At the DFT (PBEsol) level, Hf4Ru3Zn (space group P4/mmm) shows a wavenumber of the lowest-lying optical phonon at the Brillouin zone centre (negative if imaginary) of 59.39 1/cm.